With r2SCAN+U, we obtain for SrV2O4 (space group Pmmn, orthorhombic) a minimum V–O interatomic distance of 1.98 Å and a minimum Sr–O interatomic distance of 2.43 Å. Calculations on LiSrBrCl2 (space group P21/m) with r2SCAN+rVV10 yield a minimum Li–Cl interatomic distance of 2.45 Å, a minimum Li–Br interatomic distance of 2.61 Å and a minimum Sr–Cl interatomic distance of 2.91 Å. With r2SCAN+rVV10, we obtain for Zr3TaS8 (space group R-3m, rhombohedral) a minimum Ta–S interatomic distance of 2.47 Å and a minimum Zr–S interatomic distance of 2.55 Å. Calculations on Mn2CoSnC (space group C2/m) with r2SCAN meta-GGA yield a minimum Co–C interatomic distance of 1.98 Å, a minimum Mn–C interatomic distance of 2.02 Å and a minimum Mn–Sn interatomic distance of 2.77 Å. With r2SCAN meta-GGA, we obtain for Np2C3 (space group I-43d) a minimum C–C interatomic distance of 1.38 Å and a minimum Np–C interatomic distance of 2.49 Å. Calculations on CsBaPTe4 (space group P21/m, monoclinic) with r2SCAN+rVV10 yield a minimum P–Te interatomic distance of 2.43 Å, a minimum Ba–Te interatomic distance of 3.46 Å and a minimum Cs–Te interatomic distance of 3.89 Å. Calculations on Na2Li2CoTeO6 (space group C2, monoclinic) with r2SCAN+U yield a minimum Te–O interatomic distance of 1.94 Å, a minimum Co–O interatomic distance of 2.08 Å, a minimum Li–O interatomic distance of 2.09 Å and a minimum Na–O interatomic distance of 2.28 Å. With r2SCAN meta-GGA, we obtain for CaSb3F15 (space group P212121, orthorhombic) a minimum Sb–F interatomic distance of 1.86 Å and a minimum Ca–F interatomic distance of 2.28 Å.